| Crystal | Space group | Case | experimental value | Method | Result |
|---|---|---|---|---|---|
| VW$_2$Ru$_5$B$_2$ | P4/mbm | - | - | r2SCAN meta-GGA | cell volume per atom 12.4 Å³ per atom |
| KTl5Cl6 | C2/m | - | - | r2SCAN+rVV10 | m$_h$* along [10$\bar{1}$] 0.57 m_e; m$_h$* along [101] 0.79 m_e; hole effective mass along b 1.4 m_e |
| Cu$_2$CdSiSe$_2$S$_2$ | C2 | - | - | r2SCAN meta-GGA | dE_g/dP 55.8 meV/GPa; computed slope of E$_g$ versus the natural logarithm of volume -4.12 eV; computed hydrostatic deformation potential of the lowest direct gap (dE/d ln V) -4.12 eV; bulk modulus under hydrostatic loading 73.9 GPa |
| Cu$_2$Al$_2$TeSe$_3$ | C2 | - | - | r2SCAN meta-GGA | average QTAIM charge of Cu 0.37 e; average QTAIM charge of Al 2.15 e; average QTAIM charge of Te -1.12 e; average QTAIM charge of Se -1.31 e |
| Pt$_4$Zn$_5$Ga$_2$ | P2/m | - | - | r2SCAN meta-GGA | density of states at the Fermi energy including spin-orbit interaction 0.26 per eV per atom |
| Y$_2$Mg$_2$Cu | Ibam | - | - | r2SCAN meta-GGA | interband ε$_2$ at 3 eV 9.0; interband ε$_2$ at 5 eV 3.9 |
| Fr$_4$TlBr$_5$ | I4 | - | - | r2SCAN+rVV10 | electron effective mass for density of states calculations 3.8 m_e; effective density of states in the conduction band at 300 K 1.8e+20 cm⁻³; energy separation to the next conduction band 0.53 eV; hole effective mass 3.1 m_e; valence-band density-of-states effective mass 7.4 m_e; valence band effective density of states N$_v$ at 300 K 5.1e+20 cm⁻³ |
| Ca$_3$Ta$_2$O$_8$ | I4$_1$/a | - | - | r2SCAN shifted to the HSE06 gap | threshold energy for direct absorption of 1 per micrometer 5.94 eV; computed absorption onset energy minus bandgap 0.08 eV; threshold energy for direct absorption of 10 per micrometer 6.21 eV; α at 589 nm (direct transitions only) 0.00 per μm; ideal solar cell efficiency for a 0.5 μm thick absorber with direct absorption only 0.0 % |
| Co2Se | Cmcm | - | - | r2SCAN+rVV10 | average Bader volume of Co 11.0 Å^3; average Bader volume of Se 25.0 Å^3 |
| Hf$_2$In$_4$Ga | P4/mbm | - | - | r2SCAN meta-GGA | average interband contribution to Im(ε) in the 800–2500 nm range 39 |
| YAlS$_3$ | Pnma | - | - | r2SCAN meta-GGA | heat of formation -1.79 eV/atom |
| Fe$_2$CoPd$_5$ | Pbam | - | - | r2SCAN meta-GGA | cell volume per atom 13.9 Å³ per atom |
| La$_4$Zn | I4/mmm | - | - | r2SCAN meta-GGA | magnetization 0.074 T; spin polarization at the Fermi level 14 % |
| YPdAs | P63/mmc | - | - | r2SCAN meta-GGA | average interband contribution to Im(ε) in the 800–2500 nm range 12 |
| Ca2Fe2Ge2N | C2/m | - | - | r2SCAN meta-GGA | cell volume per atom 16.9 Å³ per atom |
| BaV$_2$O$_6$ (barium metavanadate) | C2/m | - | - | r2SCAN meta-GGA | magnitude of the V quadrupole coupling constant 6.70 MHz; frequency of the uppermost V NQR line 1.43 MHz |
| Sr5CaSb4 | C2/m | 121Sb Mössbauer spectrum | - | r2SCAN+rVV10 | average isomer shift relative to InSb 1.33 mm/s |
| KBC9N3F5 | P21/c | - | - | r2SCAN meta-GGA | number of electrons in occupied 3p states per K atom 6.0; DOS-weighted average of E − E$_{VBM}$ over occupied K 3p states -11.62 eV; number of electrons in occupied 2p states per B atom 2.2; DOS-weighted average of E − E$_{VBM}$ over occupied B 2p states -5.68 eV; number of electrons in occupied 2p states per C atom 2.4; DOS-weighted average of E − E$_{VBM}$ over occupied C 2p states -4.92 eV |
| CoF$_3$ (cobaltic fluoride) | I4/mcm | - | CoF3 (phase not stated): density 3.88 g/cm³ (hexagonal crystals) | r2SCAN+U | crystallographic density D$_x$ 3.49 g/cc |
| VOBr (vanadium(III) oxide bromide) | Pmmn | - | - | r2SCAN+U+rVV10 | mean-field critical temperature 58 K; Weiss temperature -18 K; bandwidth of the spin-wave dispersion 19 meV; spin-wave velocity along the fastest direction 9.3 km/s |
| Cs$_2$Ag$_2$TiSe$_4$ | C222 | - | - | r2SCAN+rVV10 | number of electrons in occupied 4p states per Se atom 4.9; DOS-weighted average of E − E$_{VBM}$ over occupied Se 4p states -2.31 eV |
| Hf2PdZnGe2 | Pmc21, No. 26 | - | - | r2SCAN meta-GGA | cell volume per atom 16.7 Å³ per atom |
| La2ZnIn3 | Pmm2 | - | - | r2SCAN meta-GGA | nearest-neighbour bond length d(Zn–In) 2.71 Å; shortest In–In distance 2.87 Å; nearest-neighbour bond length d(La–In) 3.34 Å; nearest-neighbour bond length d(La–Zn) 3.39 Å |
| C$_{20}$H$_{28}$MgNa$_2$O$_{26}$ | C2/m | - | - | r2SCAN+rVV10 | G 7.5 GPa; elastic modulus (E) 20.2 GPa; lateral contraction ratio ν 0.36; crystallographic density D$_x$ 1.77 g/cc; bulk modulus under hydrostatic loading 18.4 GPa; A^U 27 |